initially bare W(110), then modified (added O: 4.7 per nm²), recoil ejection of O from the surface, kick along the outward normal to the O atom, which has 3 O-W bonds to the surface and lies 0.01 Å below the highest atom, 0.85 nm² cell at 0 K
functional: r²SCAN+rVV10 on r²SCAN geometries
remark: the same calculation in r2SCAN missed its lab check on differences between elements' cohesive energies
E_removal (neutral O to infinite separation, unrelaxed): 7.54 eV

SiCl2CH2CHCH2 adsorbed on Ni-terminated δ-Ni2Si(100) (axes b < a < c)
functional: rev-vdW-DF2
minimum adsorbate–surface C–Ni distance: 2.07 angstrom
minimum adsorbate–surface Si–Ni distance: 2.25 angstrom
minimum adsorbate–surface Cl–Ni distance: 2.29 angstrom
length of the longest C-C bond within the adsorbed species: 1.51 angstrom
C–Si bond distance in the adsorbate: 1.90 angstrom
maximum Si-Cl bond length within the adsorbate: 2.23 angstrom

Si36N22C28H54 model of a-SiCN:H at 39 at% H, reaction Si-H + HF → Si-F + H2 of one molecule with one Si-H bond, mean from a sample of 3 typical bonds
functional: rev-vdW-DF2 on r²SCAN+rVV10 geometries
remark: the same calculation in r2SCAN+rVV10 missed its lab check on reaction energies; the glass is a bond-switching model
reaction energy ΔE (from the isolated molecule and bare glass, byproduct released as gas, negative if favorable): -1.41 eV

wurtzite ZnO in P63mc, ruthenium atom occupying a zinc lattice site (Ru_Zn), charge +1, spin 5/2, about C3v symmetry, nucleus: Zn with 4 O at 1.95 to 2.01 Å, 3.3 Å from the atom with the most spin, mean of 6 alike
functional: r²SCAN on HSE06 geometries
CQ(⁶⁷Zn): 10.4 MHz
integrated spin magnetization in the atom's Voronoi volume: 0.011 electrons